{"compound": "amorphous InGaZnO4 of low density (5.53 g/cm³)", "system": "O atom (neighbours Ga at 1.77 Å (which has 3 O), In at 2.18 Å (5 O), In at 2.21 Å (5 O); 2.66 Å from the defect) at an O vacancy (charge +2; the missing O was bonded to 1 In, 1 Ga and 2 Zn; nearest metals Ga at 2.4 Å, In at 2.5 Å, Zn at 2.5 Å, Zn at 2.8 Å and Ga at 3.2 Å)", "method": "HSE06 on r2SCAN geometries", "remark": "such values missed their lab check; a learned potential made the glass", "C_Q (e²qQ/h) of ¹⁷O [MHz]": 7.17, "η (EFG)": 0.04}
{"compound": "F-terminated β-Ga2O3(010) (11.6 F/nm²)", "system": "ligand transfer F* + Al(CH3)3 → CH3* + AlF(CH3)2, which hands CH3 to a top Ga atom (originally bonded to 3 F and 2 O), 1.37 nm² slab cell", "method": "r2SCAN+rVV10", "remark": "not checked against measurements; a ligand has nearly transferred in the adsorbed state; the surface is metastable, as it has a lower form", "pre-reaction adsorption energy, negative for a bound state [eV]": -2.40}
{"compound": "transition state in the aqueous cleavage of the Si-Br bond of Si(SiH3)3-Br (a cluster model of silicon after a halogen's etch) by HF", "system": "no further explicit waters, etchant at 1 mol/L, direct path with no adduct; at this point: Si-F forms, Si-Br breaks and H transfer", "method": "ωB97M-V/SMD//B3LYP-D4", "Si-Br Wiberg bond order (bond to the leaving group)": 0.32, "IAO-derived charge of the silicon center [e]": 0.30, "intrinsic atomic orbital (IAO) charge of the departing bromine [e]": -0.54, "Wiberg bond order (WBO) of the forming silicon–fluorine bond": 0.20}
{"compound": "dehydrated amorphous SiO2 with strained, exposed Si sites and 1.4 free OH/nm²", "system": "C atom (bonded to 3 H and Si; C-Si 1.86 Å; one of 2 alike) of intact adsorbed SiMe3(NMe2), adsorbed at an areal density of 0.69/nm²", "method": "r2SCAN on r2SCAN+rVV10 geometries", "remark": "one small patch, and a learned potential made the glass; the surface is metastable, as it has a lower form", "ground-state Bader charge of C [e]": -0.75, "final-state partial charge on C from Bader analysis, including the charge of the core hole [e]": -1.39, "gain in QTAIM electron population of the adsorbate due to the core hole (exaggerates the charge transfer)": 0.07, "range (max − min) of C 1s shifts over like atoms in the initial-state approximation [eV]": 0.13}